Simulation summary

HSE06 hybrid DFT run on cesium hexachloroplumbate(IV) (P3̄m1) finished: formation energy from the elements = -1.40 eV atom⁻¹